First-principles data

Calculations on VTaO4 (I41md) with r2SCAN yield a lattice parameter a of 6.622 Å, a c-axis lattice parameter of 6.069 Å, a crystallographic density D_x of 7.385 g cm⁻³ and an average nearest-neighbor distance of 1.967 Å.